Computed values

We ran vdW-DF2 on LaPt2Ga (#166) and found that its theoretical E_gap is 0.00 eV. When KInCl3 (#146) (+1% (0001) biaxial strain) is calculated with PET-OMAD-S (machine-learned potential), the total energy per atom referenced to zero strain is 0.513 meV per atom and the average in-plane stress (tensile positive) is 0.263 GPa. When TiPtAl2 (P4/mmm) is calculated with DFT (LDA), the heat of formation is -0.73 eV per atom. When ordered Cs0.25Rb0.25Li0.5Br0.25Cl0.75 (#8) is calculated with PBEsol+D3(BJ), the volume per atom is 26.8 Å³ per atom.